First-principles data

With CHGNet 0.3.0 (machine-learned potential), we obtain for MnBiFeRuO$_6$ [No. 146] (remark: not the ground state; doubtful: the cell and its end members may not have kept one structure) an energy of mixing from MnBiFe2O6 and MnBiRu2O6 in the R3 structure of -38.68 meV/atom.